Calculated properties

Compound  Case  Theory  Remark  Result
Co(MeCp)2 adsorbed on α-cristobalite SiO2(101) with 4.9 single silanols per nm²  0.61 intact molecules per nm²  r2SCAN+rVV10  -  shortest nonbonded C···H distance between adsorbate C and surface H 2.38 Å; largest change in Co–C bond distance upon adsorption 0.021 Å
pyridine adsorbed on 4H-SiC(0001), with one H on each top Si atom  1.02 intact molecules per nm²  r2SCAN+rVV10  -  shortest nonbonded C···H distance between adsorbate C and surface H 2.85 Å
CoCp2 adsorbed on Si(100)-(2×1), with one OH and one H on each dimer, and every OH on the same side of the row  0.85 intact molecules per nm²  r2SCAN+rVV10  the gap nearly closes, so it's sensitive to the cell and method  shortest nonbonded C···H distance between adsorbate C and surface H 2.48 Å; largest change in Co–C bond distance upon adsorption -0.031 Å; largest Δd(C-C) on adsorption -0.012 Å
hexafluorobutadiene adsorbed on TiN(111), with a full layer of NH in the places of the next N  coverage 1.08 per nm², intact  r2SCAN+rVV10  an idealized termination  shortest nonbonded C···H distance between adsorbate C and surface H 2.63 Å